Computed values

LDA+U run on TaSbO₅ (space group #107) finished: V/N = 18 Å^3/atom
PET-OMat-S (machine-learned potential) run on Al₂InSb₂As (space group #156) finished: K0 = 49 GPa
MACE-MPA-0 (machine-learned potential) run on NiRb₂Te₂ (space group #71), -1% axial strain in the [010] direction finished: V/N = 35 Å^3/atom
r2SCAN run on HfSeTe, two-dimensional (2D) nanosheet, both in-plane lattice constants changed by +3% (remark: doubtful) finished: ionization potential = 5.3 eV
SevenNet-0 (machine-learned potential) run on TaTiBa₂O₆ (space group #123), external pressure of 12 GPa finished: V/N = 13 Å^3/atom
PET-OMat-S (machine-learned potential) run on Mn3PtNi8 (space group P4/mmm), +3.6% biaxial strain in the (001) plane, other dimensions held finished: E_strain = 32.11 meV per atom, ⟨σ∥⟩ (tension positive) = 11.25 GPa
SevenNet-0 (machine-learned potential) run on ordered Cd₀.₅Zn₀.₅O (space group #115), lattice parameters set to MgZnO₂ values (remark: without LO-TO splitting) finished: ω_max(Γ) = 578 cm-1
PBE run on ordered Sn₀.₅Ge₀.₅P (space group #122) finished: ΔEf = 0.1 eV/atom